First-principles data

tristrontium aluminate (I4/mmm), element: Al by r2SCAN-L -> change of ²⁷Al's mean shielding with volume 0.47 ppm per %, largest span of ²⁷Al's shielding 65 ppm